Computed values

Mg4CuAu (I422) | r2SCAN meta-GGA | DOS at E_F with SOC 0.34 per eV per atom